Simulation summary

Q: What does r2SCAN+rVV10 give for the band of the symmetric C-H stretch of CH3 bonded to Al (the lower in wavenumber of 2 such; one mode per cell) at the reacting site before the step AlMe2* → AlMe* + Me* (earlier: AlMe3 monomer dissociates at its bond to Me) on uncovered amorphous InGaZnO4 (1.2 nm² supercell) (remark: not checked against measurements; one small patch, and a learned potential made the glass)?
A: The IR intensity per cell with the field normal to the surface is 4.4 km/mol.

Task: estimate the HISS result for C on N's site in h-BN (P63/mmc) (net spin 1 μB at charge 0 and 0 μB at charge -1) (remark: such values missed their lab check).
Answer: vertical transition energy for radiative electron capture, initial charge state 0 2.82 eV, vertical absorption energy for exciting an electron from the defect at charge -1 to the conduction band 3.76 eV, vertical emission energy for radiative hole capture at charge state -1 2.50 eV and vertical excitation energy from the VBM to the defect level, initial charge state 0 3.44 eV

Task: estimate the HSE06 on r2SCAN geometries result for an O atom (bonded to 3 Ga at 1.83 to 1.96 Å) in amorphous Ga2O3 (defect-free, quenched sample 7) (remark: such values missed their lab check; a learned potential made the glass).
Answer: ¹⁷O quadrupole coupling C_Q (eQV_zz/h) 6.24 MHz

Task: estimate the transition-state theory on ωB97M-V//r2SCAN+rVV10 result for the reaction H* + H* → H2(g) (recombinative desorption) at two top atoms that face each other across a trough (Ga-H and Sb-H) on otherwise adsorbate-free GaSb(110) surface (surface cell area 1.58 nm²) (remark: r2SCAN+rVV10 missed its lab check on barriers).
Answer: common logarithm of the reaction rate constant over the barrier (s⁻¹) at T = 400 °C 5.6, common logarithm of the reaction rate constant over the barrier (s⁻¹) at T = 550 °C 7.0 and common logarithm of the reaction rate constant over the barrier (s⁻¹) at T = 700 °C 7.9

Q: What does RPBE on rescaled rev-vdW-DF2 geometries give for outward diffusion of S at the Si-terminated NbSi2(10-12) surface (1.0 S atoms/nm², from its most stable site up to 2.15 Å deep to that on the surface) (remark: not checked against measurements; a host atom moved far off its site; metastable, as a structure with a displaced host atom lies over 1 eV lower; a lower route may have been missed; the saddle leads to a state with a displaced host atom)?
A: The energy barrier for the entire pathway, neglecting zero-point vibrational energy is 0.22 eV.

Q: What does r²SCAN give for an additional Ag atom dissolved in a-SiC:H (42% H) (in charge state +1, EF = (E_VBM + E_CBM)/2, averaged over the most favourable site per cell) (remark: not checked against measurements; the glass is a bond-switching model)?
A: The incorporation energy with respect to bulk Ag is 2.50 eV and the solution energy with a gas-phase Ag atom as reference is -0.37 eV.

Task: estimate the transition-state theory with Eckart tunneling on PW6B95-D3(BJ)//ωB97X-D3(BJ) result for the gas-phase formation of SiHI3 and AlHI2 from SiH2I2 and AlI3 via ligand exchange (remark: not checked against measurements).
Answer: log10 rate constant (cm3 molecule-1 s-1, 100 °C, high-P limit) -23.8, log10 rate constant (cm3 molecule-1 s-1, 200 °C, high-P limit) -22.3, log10 rate constant (cm3 molecule-1 s-1, 300 °C, high-P limit) -21.3 and log10 rate constant (cm3 molecule-1 s-1, 400 °C, high-P limit) -20.5

Q: What does r2SCAN-D4/SMD//B3LYP-D4 give for Nb–N bond breaking by OH⁻(aq) in the NbO(OH)2-NHNbO(OH)2 cluster model of an oxidized Nb nitride surface (hydrolysis reaction, 3 additional explicit waters, etchant concentration 1 mol/L) (remark: this method missed its lab check; includes the metal's uptake of water; the metal may hold too few waters; forms with a further bridge, which can be much lower, were left out)?
A: The Gibbs free energy of activation for Nb–N bond cleavage at 25 °C relative to the separated reactants is -94.2 kJ mol⁻¹ and the Gibbs free energy change from the separated reactants to the product complex at 25 °C is -166.6 kJ mol⁻¹.

Q: What does rev-vdW-DF2 give for Al(CH3)2 adsorbed on the (111) face of Al3Sc terminated by both aluminum and scandium and already bearing 10.3 scandium adatoms per square nanometer (1.16 nm² surface supercell)?
A: The Bader net charge Q_ads is -1.35 e, the ΔΦ (after minus before adsorption) is -0.39 eV and the top harmonic vibrational frequency of the adsorbed species is 2998 cm-1.

Task: estimate the DD-r2SCAN result for Ca on Al's site next to interstitial H in α-Al2O3 (R-3c) (in its lowest form at each charge) (remark: not checked against measurements).
Answer: relaxation volume of the defect with charge +1, electron chemical potential at the VBM 14.3 Å³ and charge-state +1 relaxation volume, Fermi level pinned to the conduction band edge 22.3 Å³

Q: What does HSE06 give for an O vacancy near the interface of Al2O3 on Ga-terminated GaAs(001) (5.9 Å into the amorphous Al2O3 from interface 2, the lower cation-terminated (001) face of GaAs against Al2O3, at a site bonded to 3 Al) (remark: one site in one model)?
A: The spin-only total magnetic moment of the supercell, charge state +1 is 1 μB, the R_min(Al-Al) across the vacancy (charge +1) is 3.07 Å and the highest Hirshfeld atomic spin density, on Al, q = +1 is 0.40 μB.

Task: estimate the PBEsol result for the band of the Si-O stretch of OH bonded to Si (mixed with the bend of OH bonded to Si; motion of the slab's own bonds; the lower in wavenumber of 2 such; one mode per cell) at the reacting site after the step Hf-O-H* + SiMe3(NMe2) → Hf-O-SiMe3* + HNMe2 (earlier: HfCl4 binds at O-H and loses Cl as HCl, then H2O replaces the grafted group's Cl with OH, releasing HCl (three times)) on α-cristobalite SiO2(101) surface with 4.9 single silanol groups per nm² (1.6 nm² supercell) (remark: such values missed their lab check in r2SCAN+rVV10; another conformer than in r2SCAN+rVV10; the product may have lower forms).
Answer: harmonic frequency ω 892 cm-1

Q: What does rev-vdW-DF2 on r2SCAN+rVV10 geometries give for the reaction Si-N + HBr → Si-Br + H-N of one molecule with one Si-N bond in amorphous SiOCN with 11 at.% H (Si40O40N18C10H14 model) (at one Si–N bond (1.69 Å) chosen for its low-lying transition state, where the attacked Si has 2 O and 2 N neighbors and the leaving N has 1 H and 2 Si, at 117° and 135° to the bond) (remark: the same calculation in r2SCAN+rVV10 missed its lab check on reaction energies; the glass is a bond-switching model; the attacked bond doesn't fully break)?
A: The E(product) − E(empty glass) − E(free molecule) is -0.35 eV.

Task: estimate the r2SCAN+rVV10//rev-vdW-DF2 result for the reaction CH3CH2OH* + O* → CH3CH2O* + OH* on Ru(0001) precovered with 9.8 O per nm² (1.02 nm² cell) (remark: the same calculation in rev-vdW-DF2 missed its lab check on clean surfaces' barriers).
Answer: Ea of the reverse step, with the products adsorbed apart as the reference 0.19 eV and TS energy shift, covered minus clean surface, gas-referenced 0.43 eV

Task: estimate the ωB97X-D3(BJ) result for gaseous Mo(CH3)(CO)2(NO).
Answer: permanent dipole moment 1.34 D

Task: estimate the r2SCAN molecular dynamics result for the recoil ejection of H from the surface of Si0.5Ge0.5(100), with OH on each dimer's Si and H on its Ge, on alternate sides of the row (kick along the outward normal to the H atom, which has 1 H-Ge bond to the surface and lies 0.64 Å below the highest atom, 1.22 nm² cell at 0 K, one trajectory after a recoil of 3.315 eV).
Answer: maximum restoring force on the H atom 2.58 eV/Å, upward displacement of the H atom at maximum force 0.53 Å, trajectory angle to the surface normal upon detachment of the hydrogen 28 deg, E_kin,∥(H) on clearing the surface 0.05 eV, slab KE as H clears the surface 0.02 eV and maximum atomic displacement in the slab as the H atom clears the surface 0.07 Å

Q: What does PBEsol give for the band of the Si-H stretch of SiH bonded to three Si (the higher in wavenumber of 2 such; one mode per cell) at the reacting site after the step Si-H* + Hf(NEt2)4 → Si-Hf(NEt2)3* + HNEt2 on (2×1)-reconstructed Si(100) surface with each dimer atom capped by a single H (1.2 nm² supercell) (remark: not checked against measurements; the product may have lower forms)?
A: The IR intensity per cell with the field normal to the surface is 9.2 km/mol.

Q: What does r2SCAN+rVV10 give for perovskite BaTiO3 with 1 W substituting for Ti and 1 Ba vacancy per 8 formula units (lowest-energy configuration found, relaxed to zero stress, space group R3m) (remark: not checked against measurements)?
A: The Ti-site ECoN is 5, the maximum Ti displacement from the ideal position is 0.24 Å, the average W bond length is 1.927 Å, the minimum bond length around W is 1.920 Å, the W-site ECoN is 6 and the maximum W displacement from the ideal position is 0.01 Å.

Q: What does HSE06 give for interstitial W in orthorhombic Sb2Se3 (Pnma) (remark: a lower state may be missing; spin-orbit coupling matters here, and is left out; less sure for a partly filled d or f shell; a charge may not be stable; this method missed its lab check)?
A: The (2-/-) double acceptor level above the valence band is 1.20 eV, the (2-/-) double acceptor level below the conduction band is 0.24 eV, the (4-/2-) transition level above the valence band is 1.23 eV and the (4-/2-) transition level below the conduction band is 0.21 eV.

Q: What does PBE0-D3(BJ) on r2SCAN+rVV10 geometries give for the reaction Si-O + HCl → Si-Cl + H-O of one molecule with one Si-O bond in BSG dielectric containing four boron atoms per 15 silicon atoms (represented by Si30B8O72) (single typical site: bond length 1.62 Å, Si under attack with 4 O neighbors, departing O with 2 Si neighbors and a bond angle of 130°) (remark: the same calculation in r2SCAN+rVV10 missed its lab check on reaction energies; the glass is a bond-switching model)?
A: The E(product) − E(empty glass) − E(free molecule) is 0.77 eV.

Q: What does HSE06 give for Ag migration by the interstitial mechanism in Si2N2O (Cmc21) (path: the lowest for long-range travel along one line, charge +1) (remark: not checked against measurements)?
A: The migration barrier Em is 0.64 eV, the ΔVm (> 0 if the migration barrier rises under compression) is 5.2 Å³, the dE_m/dε for in-plane biaxial strain, (001) plane (ε > 0 in tension) is -82 meV/% and the dE_m/dε (uniaxial stress ∥ [100], tensile ε > 0) is 11 meV/%.

Q: What does HSE06 give for a Ge vacancy with added 3 H near the interface of pseudomorphic Si0.5Ge0.5 on Si(001) (3.5 Å into the Si0.5Ge0.5 from interface 1) (remark: one site in one model; this method missed its lab check)?
A: The Fermi contact coupling of 73Ge at the atom carrying the most spin, charge state 0 is -152.0 MHz.

Task: estimate the HSE06 on r2SCAN geometries result for an O atom (bonded to 2 In and 1 Ga; 3.45 Å from the defect) at an O vacancy with two H 2.2 and 4.7 Å away (charge +2; as one H on metal and a hydroxyl; the missing O was bonded to 2 In, 1 Ga and 1 Zn; the metals nearest to the vacant site are Zn at 2.0 Å, Ga at 2.1 Å, In at 2.5 Å, In at 2.9 Å and Ga at 3.2 Å) in amorphous mixed oxide of indium, gallium and zinc in the atomic proportions 1:2:1 (remark: such values missed their lab check; a learned potential made the glass).
Answer: ¹⁷O quadrupole coupling C_Q (eQV_zz/h) 5.15 MHz

Task: estimate the r²SCAN result for an O atom (bonded to 1 In and 2 Ga; 3.32 Å from the defect) at an O vacancy holding two H (charge 0; as two H on metals; the missing O was bonded to 1 In and 2 Ga; nearest metals Ga at 1.8 Å, In at 2.2 Å, Ga at 2.4 Å, Ga at 3.4 Å and Ga at 3.8 Å) in amorphous mixed oxide of indium, gallium and zinc in the atomic proportions 2:3:1 (remark: not checked against measurements; a learned potential made the glass; with the core hole its sign may differ).
Answer: O 1s XPS binding energy shift (initial-state approximation) referenced to the mean of all O sites in the defect-free film 0.41 eV and defect-induced initial-state shift in the O 1s binding energy of the same atom -0.11 eV

Task: estimate the rev-vdW-DF2 result for an isolated Bi atom on a single MoTe2 layer (remark: the same calculation in r2SCAN+rVV10 missed its lab check on barriers; a closer site of lower spin may have been missed).
Answer: Ed (hopping, easiest direction) 0.068 eV

Task: estimate the PBEsol ΔSCF on r2SCAN+rVV10 geometries result for a Si atom (bonded to 4 O, and to O of the surface) of intact adsorbed Si(OEt)4 on monoclinic ZrO2(-111) hydroxylated to 4.5 bridged OH groups/nm² (surface concentration Γ = 0.75 nm⁻²) (remark: not checked against measurements; a bond of the surface opens).
Answer: core-level Si 2p3/2 binding-energy shift (relative to Si bonded to 4 O in gaseous Si(OEt)4) 0.05 eV

Q: What does r2SCAN+rVV10 give for Pt_3/m-HfO2(-111) with 2.3 terminal OH/nm² and 2.3 bridging OH/nm² (lowest-lying isomer found, unreacted with the support) (remark: this method missed its lab check; rests on an intact structure that is metastable against reacting with the surface)?
A: The binding energy of one atom to the rest of the adsorbed cluster, relative to an isolated adatom (positive if bound) is 1.27 eV.

Q: What does HSE06 give for an O vacancy holding one H (charge 0; as H on metal; the missing O was bonded to 2 In and 2 Zn; nearest metals Zn at 2.0 Å, In at 2.1 Å, In at 2.1 Å, Zn at 3.2 Å and Zn at 3.5 Å) in amorphous mixed oxide of indium, gallium and zinc in the atomic proportions 5:1:3 (remark: not checked against measurements; a learned potential made the glass; it may ionize in a larger cell)?
A: The energy relative to the average of the two neighboring charge states (positive if this form is never stable) is 0.98 eV.

Task: estimate the RPBE ΔSCF on r2SCAN+rVV10 geometries result for a surface Ta atom (bonded to H and 10 Ta; 0.1 Å below the adsorbate-free surface's top heavy atom) beside reacted AlMe3 (split into C2H5Al (on Ta), H (on Ta) and CH3 (on Ta)) on clean (110) surface of tantalum (surface concentration Γ = 0.81 nm⁻²) (remark: its lab check passed, but had no case like this; other products may be lower).
Answer: EB(Ta 4f7/2) (EF = 0, calibrated to one experimental line) 21.85 eV and XPS chemical shift of Ta 4f7/2 from the substrate component 0.29 eV

Task: estimate the r2SCAN with HSE06 band edges result for Ba on the Zn site (BaZn) in MgZnO2 (Pmc2_1) (chemically ordered alloy, growth conditions giving the lowest formation energy, Δμ(Ba) = -4.66 eV, Δμ(Zn) = -2.18 eV with respect to elemental Ba and Zn) (remark: the host itself is unstable; the chemical potentials are unsure; not converged with the cell's size; not checked against measurements).
Answer: E_form at the VBM (q = 0) 1.96 eV and formation energy (EF = Eg/2) 1.96 eV

Task: estimate the r2SCAN on r2SCAN+rVV10 geometries result for a surface Si atom (bonded to F and 3 N; 1.7 Å below the adsorbate-free surface's top heavy atom) beside adsorbed atomic O on amorphous Si3N4 with 4.3 F and 4.3 NH per nm² (coverage 0.86 per nm²) (remark: one small patch, and a learned potential made the glass; the surface is metastable, as it has a lower form; a bond of the surface opens).
Answer: ground-state QTAIM charge of Si 3.14 e and QTAIM charge of Si in the presence of the core hole, including the hole's charge 3.24 e

Task: estimate the HSE06 on r2SCAN geometries result for an O atom (bonded to 1 In, 1 Ga and 1 Zn; to 2 In, 1 Ga and 1 Zn without the defect; 2.29 Å from the defect) at an O vacancy with one H 3.3 Å away (charge -1; as H on metal; the missing O was bonded to 2 Ga and 1 Zn; the metals nearest to the vacant site are Ga at 1.6 Å, In at 2.0 Å, Ga at 2.2 Å, Zn at 3.3 Å and In at 3.7 Å) in amorphous In-Ga-Zn oxide (In:Ga:Zn = 10:1:1) (remark: such values missed their lab check; a learned potential made the glass; it may ionize in a larger cell; metals trap two of the electrons, and in HSE06 such forms are almost never as stable as charge +1; includes a lasting rearrangement of the glass).
Answer: ¹⁷O quadrupole coupling C_Q (eQV_zz/h) -6.10 MHz